At the r²SCAN+rVV10 level, a substrate-free Hf0.5Zr0.5O2 film 6 cation layers thick, cut parallel to the (110) plane of the tetragonal P42/nmc crystal (indexed on a 3.6 × 3.6 × 5.2 Å cell, Hf and Zr in alternate planes, at +3% biaxial strain, bare, held to its symmetry) (remark: not checked against measurements) shows a tension-positive in-plane stress of the strain-matched bulk in the direction of the 5.21 Å cell edge of 13.42 GPa, a σyy of the identically strained bulk (in-plane y ⊥ 5.21 Å lattice vector, tensile > 0) of 8.61 GPa and an in-plane shear stress along the 5.21 Å cell axis (absolute value, bulk reference at the same strain) of 0.00 GPa.